{"formula": "TlSbTeSe", "sg": "R3m", "xc": "DFT-r2SCAN", "total magnetic moment per atom [μB/atom]": 0.00}
{"formula": "alpha-MoO4Zn", "xc": "DFT-r2SCAN", "rigidity modulus [GPa]": 28, "modulus of elasticity [GPa]": 73}